Simulation summary

According to r²SCAN, the arsenic dopant replacing silicon at site 1 of atomic plane 4 (coordinated by 4 Si) at the interface between silicon and amorphous Hf0.50Si0.50, sample 2 has an excess volume introduced by the dopant of 5.18 Å³, an E_res after dopant removal of 0.00023 eV and a residual volume change after dopant removal (absolute value) of 0.16 Å³.

According to r2SCAN (VASP, relaxed, arrangements: 6, force limit: 0.02), Si hopping along Si³⁺-O-Si⁴⁺ in amorphous SiO2 with an oxygen vacancy (across 4: Si-O-Si 119°) has a hop reaction energy (EFS − EIS) of 0.120 eV.

At the PET-MAD (a learned potential, grain ang: 13, relaxed ang: 8) level, a Σ13(134) grain boundary in Mo with O at interstitial site 3, C at the roomy substitutional site and a vacancy at the tight site shows a GB segregation energy E_seg per defect of -1.40 eV, a grain boundary excess energy of 0.76 J m-2 and an excess volume ΔV/A of 1.14 Å.

According to r2SCAN (our DFT code, unrelaxed), the boron dopant replacing silicon at site 2 of atomic plane 2 (coordinated by 4 Si) at the interface between silicon and amorphous Ti0.50Si0.50, sample 10 has a dopant segregation energy referenced to the bulk of -0.43 eV and an n-SBH change of 0.410 eV.

At the HSE06 + spin-orbit coupling level, the phosphorus dopant replacing silicon at site 2 of atomic plane 3 (coordinated by 4 Si) at the interface between silicon and amorphous Zr0.50Si0.50, sample 2 shows a dopant segregation energy referenced to the bulk of -0.75 eV and an n-SBH change of 0.049 eV.

At the HSE06 level, the H jump along Si(0)-Si(II)-O in model B of the Si(001)–SiO2 interface with a net charge of +1 (entry no. 20, Si-Si distance 2.36 Å, Si-O-Si angle 142°) shows a formation energy referenced to the atom in crystalline Si and the host in the same charge state of -1.44 eV, a hop reaction energy (EFS − EIS) of 0.07 eV and an E_mig of 1.63 eV.

At the the mean of r2SCAN and BEEF-vdW level, O2/Mo(110) with 3/8 ML coadsorbed oxygen (distant from the pair) shows an O2 dissociation activation energy Ea of 0.00 eV, an energy of dissociative adsorption of O2 of -7.33 eV and an initial work function before O2 adsorbs of 5.01 eV.

According to CCSD(T) at the basis limit, the insertion of SiH2 into H3Si-PH2 has an insertion TS energy relative to isolated reactants of -16.03 kJ/mol and an energy of reaction of -226.43 kJ/mol.

At the CCSD(T) at the basis limit level, the insertion of BCl into H3C-SiH3 shows an insertion TS energy relative to isolated reactants of 99.85 kJ/mol, an energy of reaction of -241.53 kJ/mol and a triplet energy of the inserting species relative to its singlet of 247.59 kJ/mol.

At the kinetic Monte Carlo on BEEF-vdW (VASP) level, oxygen on Os(0001), after 3 L of O2 at 200 K shows an oxygen coverage of 0.61 ML.

At the r²SCAN level, the sulfur dopant replacing silicon at site 2 of atomic plane 3 (coordinated by 4 Si) at the interface between silicon and amorphous Ni0.50Si0.50, sample 4 shows an excess volume introduced by the dopant of 2.15 Å³, an E_res after dopant removal of -4e-05 eV and a residual volume change after dopant removal (absolute value) of 0.29 Å³.

According to HSE06 (VASP, free layers: 2, layers: 4), O* on the Os(0001)-supported Re monolayer with +3% applied strain has an oxygen adsorption energy (θ = 1/4 ML) of -3.77 eV and a work function shift at 1/4 ML coverage of 0.00 eV.